{"compound": "B6N4O3 (100)", "space_group": "Fdd2", "method": "r2SCAN", "surface energy [J/m2]": 3.1}